With r²SCAN, we obtain for WMo3N4 (P63mc) (+2% biaxial strain in the (0001) plane) (remark: doubtful) a strain energy of 14.30 meV/atom.